Calculated properties

formula & case & method & remark & result \\
\hline
Si0.5Ge0.5(100)-(2×1), with one Cl on each dimer atom & etch step (*Si)SiCl3 + *Ge-Cl → *Si-*Ge + SiCl4(g), where the two that stay were already bonded before the step (SiCl4 leaving, with a neighbour's Cl; once the site has reacted with 2 Cl2), at the Si that starts bonded to Cl at 2.05, Cl at 2.05, Cl at 2.06 and Si at 2.46 Å, whose 2.46 Å bond breaks, 1.22 nm² cell & r²SCAN+rVV10 & includes the strain of a crowded layer; may include the relief of strain in an etched pit; one random arrangement of the alloy & outward surface dipole change per cell from before to after the step, with any gas-phase product removed 0.03 e Å \\
OH-terminated amorphous SiO₂ (4.1 OH nm⁻²) & reaction O-H* + SiMe4 → O-SiMe3* + CH4 (first ligand exchange), simulation box cross-sectional area: 1.45 nm2 & r²SCAN+rVV10 & one patch of a glass that a learned potential made; the reference surface relaxed to a lower form & outward dipole moment change Δμ per cell after the reaction step, relative to the surface before it, excluding any gas-phase product 0.14 e Å \\
(111)-oriented germanium in which every top surface atom carries one H atom & etch step (*Ge)GeH3 → *GeH + GeH2(g) (GeH2 leaving; once the site has reacted with 2 H2), simulation box with 1.25 nm² in-plane area & r²SCAN+rVV10 & may include the relief of strain in an etched pit & outward surface dipole change per cell from before to after the step, with any gas-phase product removed 0.03 e Å \\
β-Si₃N₄(0001) surface with 6.0 Cl atoms and 6.0 NH groups per nm² & etch step (*N)2(*NH)SiCl + HF(g) + NH3(g) → (*N)(*NH)SiClF + *NH + NH3(g) (HF breaking the Si-N back bond (to *N), with NH3 as the proton's relay), simulation box with 1.50 nm² in-plane area & r²SCAN+rVV10 & - & outward surface dipole change per cell from before to after the step, with any gas-phase product removed -0.08 e Å \\